First-principles data

single In-for-Si substitution 2.6 Å under the mixed Si–Ti termination of Ti5Si3(0001) / RPBE on rescaled rev-vdW-DF2 geometries (remark: the same calculation in rev-vdW-DF2 missed its lab check on pure metals) / substitutional incorporation energy (In source: gaseous InH3 minus 3/2 H2, Si sink: crystalline Si) 0.54 eV
Sn(N(CH3)2)4 + CH3OH → Sn(N(CH3)2)3(CH3O) + HN(CH3)2 (gas phase) / ωB97M-V//ωB97X-D3(BJ) / H(products) − H(reactants) at 298 K -25.7 kJ/mol / Gibbs free energy of the products relative to the reactants at 100 °C and 1 bar -37.3 kJ/mol / Gibbs free energy of the products relative to the reactants at 200 °C and 1 bar -40.2 kJ/mol / Gibbs free energy of the products relative to the reactants at 300 °C and 1 bar -43.0 kJ/mol / Gibbs free energy of the products relative to the reactants at 400 °C and 1 bar -45.7 kJ/mol